{"formula": "Si in place of one Ti atom 4.2 Å below the Si-terminated C49-TiSi2(021) surface", "case": "axes a < c < b", "xc": "RPBE on rescaled rev-vdW-DF2 geometries", "remark": "the same calculation in rev-vdW-DF2 missed its lab check on pure metals; the real surface would probably be partly covered by its own adatoms", "E_f(Si_Ti) with respect to solid Si and Ti [eV]": 4.29}
{"formula": "freestanding (110)-oriented cubic Fm-3m ZrO2 thin film with a thickness of 3 cation layers", "case": "unpassivated, symmetry enforced", "xc": "r2SCAN+rVV10", "remark": "this method missed its lab check; keeps its phase only while its symmetry is held", "percentage change from bulk in the separation of cation layers 1 and 2 (labelled from the surface inwards, mean of upper and lower faces) [%]": -9.1}
{"formula": "a 5-atom Ag cluster on Ir(111)", "case": "lowest form found, unreacted with the surface", "xc": "RPBE", "remark": "the same calculation in r2SCAN+rVV10 missed its lab check", "binding energy per atom relative to isolated adatoms (positive = bound) [eV]": 0.04, "energy required to detach a single atom from the cluster onto the bare surface as an isolated adatom [eV]": 0.07, "E_form per atom (vs. bulk metal) [eV]": -0.06, "per-atom atomization energy of the supported cluster, to free atoms and the bare surface [eV]": 2.08, "ΔE of fission into supported clusters of size 3 and 2 [eV]": 0.10}
{"formula": "wurtzite gallium mononitride", "sg": "No. 186", "case": "P replacing N (P_N), charge +1, spin 1/2, about C1 symmetry, nucleus: N with 4 Ga at 1.93 to 1.97 Å, 3.2 Å from the atom with the most spin", "xc": "DD-PBE0 on HSE06 geometries", "isotropic part of the nitrogen-14 hyperfine tensor [MHz]": 5.68, "nitrogen-14 anisotropic hyperfine parameter (A∥ − a)/2 [MHz]": 4.66, "∫(ρ↑ − ρ↓) dV over the atom's Voronoi cell [electrons]": 0.087}
{"formula": "N_O in amorphous In-Ga-Zn-O (In:Ga:Zn = 2:2:1)", "case": "on O site, pre-defect bond distances to Ga/Zn/In = 1.83/1.99/2.18 Å", "xc": "r2SCAN", "remark": "a learned potential made the glass; not checked against measurements, and a related check on crystals missed; a single hole may be bound too weakly; one site in one model", "(1+/0) CTL below the CBM [eV]": 0.82, "(0/1-) CTL below the CBM [eV]": 0.41, "(1+/0) CTL above the VBM [eV]": 0.46, "(0/1-) CTL above the VBM [eV]": 0.86}
{"formula": "tetragonal strontium titanium oxide", "case": "Cu replacing Ti (Cu_Ti), charge -2, spin 1/2, about C1 symmetry, nucleus: Cu with 6 O at 1.98 to 2.11 Å, part of the defect and with the most spin", "xc": "PBEsol on HSE06 geometries", "remark": "some of the distortion may be the host's own", "∫(ρ↑ − ρ↓) dV over the atom's Voronoi cell [electrons]": 0.617}
{"formula": "polar o-ZrO2 with 6.25% of the cations replaced by Y and 1.56% of the O sites left vacant as compensation", "case": "ε = -2% (biaxial), (111) film, Zr30Y2O63 SQS supercell, uniform P reversal, oxygen moving across the cation planes via a Pbcm structure", "xc": "r2SCAN+rVV10", "volume per cation site (TS) [Å3]": 32.90, "calculated band gap (at the transition state) [eV]": 3.56}
{"formula": "bond cleavage in gaseous SiF2I2⁻ yielding SiF2I⁻ and a neutral I atom", "xc": "ωB97M-V//ωB97X-D3(BJ)", "remark": "not checked against measurements", "0 K dissociation energy [eV]": 1.50}
{"formula": "SiH4 bound to hydroxylated monoclinic HfO2(001), areal density of bridging OH 7.6/nm²", "case": "0.95 intact molecules per nm²", "xc": "r2SCAN+rVV10", "slab deformation energy [eV]": 0.01, "ΔE_def of the adsorbate [eV]": 0.01, "adsorbate-surface interaction energy E_int at the adsorbed geometry [eV]": -0.36, "Ec^nl contribution to E_ads [eV]": -0.18, "zero-point energy change upon adsorption (ΔZPE) [eV]": 0.04, "highest normal-mode wavenumber of the adsorbate in the harmonic approximation [cm⁻¹]": 2263}
{"formula": "amorphous In-Zn oxide (In:Zn = 5:1)", "case": "In atom (bonded to 6 O; 3.88 Å from the defect) at an O vacancy holding one H (charge +1; as H on metal; the missing O was bonded to 4 In and 1 Zn; nearest metals Zn at 1.9 Å, In at 2.4 Å, In at 2.6 Å, In at 2.8 Å and In at 2.8 Å)", "xc": "LAK on r2SCAN geometries", "remark": "such values missed their lab check, which had only other elements; a learned potential made the glass", "indium-115 quadrupolar coupling C_Q [MHz]": 168}
{"formula": "Cu (copper)", "sg": "No. 225", "case": "interstitial-substitutional C-F pair (F on the Cu site), pair at 2.61 Å in a cell of 108 lattice sites, no bridging host atoms, 5 Cu in the first shell of C", "xc": "PBEsol on rescaled r2SCAN geometries", "remark": "not checked against measurements", "pair binding energy (positive when binding is favorable) [eV]": -0.001}
{"formula": "a Si dangling bond (backed by three Si) near the interface of La-doped HfO2/SiO2 on Si(001)", "case": "0.7 Å into the Si from interface 1, the upper (001) face of Si against SiO2", "xc": "r2SCAN", "remark": "one site in one model; one charge is only metastable; the same calculation in HSE06 failed its lab check", "energy of the +1/0 charge transition level above the valence-band maximum of silicon [eV]": -0.12}
{"formula": "gas-phase dissociative electron attachment e⁻ + MoCp2Cl2 → MoCp2Cl⁻ + Cl", "xc": "PBE0-D3(BJ)//ωB97X-D3(BJ)", "remark": "not checked against measurements", "thermochemical threshold Eth(0 K) [eV]": 1.84}
{"formula": "amorphous Si3N4 with 4.3×10¹⁴ cm⁻² NH2 and 4.3×10¹⁴ cm⁻² NH", "case": "reaction Mo(CO)6 → MoC6O6(NH2)* (in which the surface's Si-N bond parts, with what it took from the surface in brackets) at a full inhibitor layer of butylamine (bound by BuNH2 → C4H11N*; 1.7 per nm²), 1.16 nm² surface unit cell, gas-phase pressure of 10 Pa", "xc": "transition-state theory on ωB97M-V//r2SCAN+rVV10", "remark": "not checked against measurements; its edge-sharing tetrahedra may be unusually reactive; one patch of a glass that a learned potential made; the slab has a lower form; with estimated vibrations", "log10 of the rate constant from the adsorbed state in s⁻¹ at 250 °C": -2.5}
{"formula": "4H-carborundum", "case": "Li replacing Si (Li_Si), 4H structure, k site of the Si sublattice, charge state 0, 2S = 3, directional average", "xc": "r2SCAN + T-matrix and Boltzmann transport", "remark": "this method missed its lab check; leaves out scattering by the defect's spin or reorientation; the change in the bonds probably reaches beyond the atoms calculated", "lattice heat conductivity for 1 × 10¹⁷ defects per cubic centimetre at 300 K [W/mK]": 428, "κL at 300 K with 1 × 10¹⁸ defects/cm³ [W/mK]": 418, "lattice thermal conductivity (LTC) with 1 × 10^19 defects/cm^3 at T = 300 K [W/mK]": 353, "κph (T = 300 K, N_def = 1 × 10²⁰ cm⁻³) [W/mK]": 191}
{"formula": "reaction Ni(dmap)2* + H* → Ni(dmap)* + Hdmap* on Si-terminated NiSi2(111)", "case": "Hdmap: 1-dimethylamino-2-propanol, dmap: 1-dimethylamino-2-propoxide", "xc": "rev-vdW-DF2", "remark": "this method missed its lab check; the path may rise further; only an estimate, as no saddle converged", "ETS − EIS, with the reactants adsorbed separately as the initial state [eV]": 1.36}